Calculated properties

DFT-PBEsol predicts that InAl3AsSb3 (Cm) has a minimum optical phonon frequency ω_min at the Γ point (imaginary modes negative) of 36.06 1/cm.

DFT-PBEsol predicts that SrAuZn2Sn (I4mm) has a formation energy of -0.45 eV atom⁻¹.

r2SCAN+D3(BJ) gives Ca2MgInO (P4/mmm) a mean density of states in a window of roughly ±0.4 eV centred on E_F of 0.289 states/eV per atom.

DFT (LDA) predicts that an atomically thin sheet of GeI2 (R-3m) (layer count 3) has a direction-averaged hole mass m_h (harmonic mean) of 1.210 mₑ.

DFT-HSE06 predicts that a cadmium-for-indium substitution in YSc2InN4 (Cmmm) (substitution level 1/6) has a calculated max. energy gap near E_F of 0.949 eV, a calculated HOMO-LUMO energy gap ΔE_HL of 0.000 eV, a total magnetic moment per cell of 1 μ_B and a largest on-site spin moment of 0.159 μ_B.

BEEF-vdW gives a palladium-for-aluminum substitution in Mn2CoAl (F-43m) (substitution level 1/8) (remark: doubtful: the moment doesn't fit the electron count, so bands are partly filled on this k-mesh) a total magnetic moment per cell of 60.1 μ_B and a largest on-site spin moment of 3.288 μ_B.

DFT (LDA) gives CaMgGe (P4/nmm) a calculated HOMO-LUMO energy gap ΔE_HL of 0.000 eV.

WC gives Hf2ZrPd4Si4 (C2/m) a calculated HOMO-LUMO energy gap ΔE_HL of 0.000 eV.

r2SCAN+D3(BJ) gives an atomically thin sheet of Sb4S2SeTe3 (Cm) (1 monolayer) a cleaving energy of 0.35 J m⁻².

DFT-r2SCAN predicts that a zinc-for-copper substitution (4-fold site) in SrCu7O12 (Im-3) (substitution level 1/14) has an a-axis lattice constant of 7.266 Å, an average of the 4 shortest interatomic distances from the doping site of 1.937 Å and a change in average atomic volume of 0.500 %.

SG4 predicts that a silicon-for-phosphorus substitution (site 2 of 3) in In3Ga4P3As4 (Cm) (substitution level 1/9) (remark: doubtful) has an energy of substitution of 1.55 eV.

SG4 predicts that the (010) surface of Cs2CaClI3 (Immm) (12.1 Å film) has an E_vac − E_CBM of 1.54 eV.